Simulation summary

Task: estimate the DFT-PBEsol result for Sn<sub>3</sub>Ge<sub>2</sub>Si [P3m1].
Answer: B<sub>0</sub> 56 GPa

Task: estimate the MACE-MPA-0 (machine-learned potential) result for BeMgSbH [P3m1].
Answer: B<sub>0</sub> 54 GPa

Task: estimate the EAM (force field) result for CuMoCo [P4/nmm].
Answer: B<sub>0</sub> 150 GPa

Task: estimate the PET-MAD-S 1.6 (machine-learned potential) result for V<sub>3</sub>HfC<sub>2</sub>N<sub>2</sub> [Pmmm].
Answer: B<sub>0</sub> 253 GPa

Task: estimate the hybrid DFT (HSE06) result for YScSn2 [Amm2].
Answer: B<sub>0</sub> 73 GPa

Q: What does MACE-MPA-0 (machine-learned potential) give for MoMnIrNi [Pmmm]?
A: The B<sub>0</sub> is 238 GPa.

Q: What does PET-OMat-S (machine-learned potential) give for NiMn<sub>2</sub>Si [P4/mmm]?
A: The B<sub>0</sub> is 161 GPa.

Q: What does AM05 give for PdGeTe [F-43m]?
A: The B<sub>0</sub> is 89 GPa.

Task: estimate the PET-OMAD-S (machine-learned potential) result for Pt<sub>2</sub>MgYSb<sub>2</sub> [P-4m2].
Answer: B<sub>0</sub> 102 GPa

Task: estimate the rev-vdW-DF2 result for Al<sub>2</sub>CaTe<sub>4</sub> [I422].
Answer: B<sub>0</sub> 30 GPa

Q: What does DFT-PBEsol give for V<sub>2</sub>CN [P-6m2]?
A: The B<sub>0</sub> is 273 GPa.

Task: estimate the DFT-PBEsol result for MoW<sub>4</sub>C<sub>4</sub> [I4/m].
Answer: B<sub>0</sub> 313 GPa

Task: estimate the DFT-PBEsol result for Pt<sub>4</sub>Ti<sub>4</sub>GeSi<sub>3</sub> [I-42m].
Answer: B<sub>0</sub> 176 GPa

Task: estimate the DFT-PBEsol result for Na<sub>2</sub>N<sub>3</sub>I [P4/mbm].
Answer: B<sub>0</sub> 25 GPa

Task: estimate the rVV10 result for NbWS<sub>2</sub>Se<sub>2</sub> [P3m1].
Answer: B<sub>0</sub> 53 GPa

Task: estimate the hybrid DFT (HSE06) result for PbIn<sub>2</sub>MgCl<sub>6</sub> [R3].
Answer: B<sub>0</sub> 21 GPa